First-principles data

Calculations on the Ta-Mo compound Ta2Mo (P-3m1) with EAM (force field) yield a bulk modulus of 218 GPa.